First-principles data

Compound; Symmetry; System; Functional; Remark; Work function Φ [eV]
orthorhombic Al2Co3Ti; Cmmm; (010)-oriented surface, film thickness 12.2 Å; BEEF-vdW; doubtful; 4.89
rhombohedral AlPtSr2; R3m; (11-20)-oriented surface, film thickness 4.3 Å; r²SCAN; -; 2.57
monoclinic V2NiSe4; C2/m; (010)-oriented surface, film thickness 6.7 Å; GGA-PBEsol; -; 4.97
tetragonal BiPd5Se2; I4/mmm; two-dimensional crystal, 2 ML; r²SCAN+D3(BJ); -; 4.82
SnBiSe; P3m1; sheet, 1 layer; SCAN; doubtful; 3.44
monoclinic PtTa5; C2/m; (100)-oriented surface, film thickness 9.6 Å; GGA-PBEsol; doubtful: the cells may differ in a second way, such as a distortion that only some of them made, so their differences needn't come from the stated change; 4.20
monoclinic Zn4Pd3Mg2; C2/m; (010)-oriented surface, film thickness 5.9 Å; optB88-vdW; -; 4.00
tetragonal europium dicarbide (EuC2); I4/mmm; (100)-oriented surface, film thickness 9.5 Å; HSE; -; 3.48
HfTiCu; P4/nmm; (100) surface, 7.6 Å film; r²SCAN; -; 3.47
α-hafnium diantimonide; -; (010)-oriented surface, film thickness 11.2 Å; HSE; -; 4.38
tetragonal Ni4Pt5; I4/mmm; (110)-oriented surface, film thickness 17.0 Å; GGA-PBEsol; -; 5.53
SiBiTe3; -; Ge-for-Bi substitution in a sheet, 1 out of 6; sX-LDA; doubtful; 5.52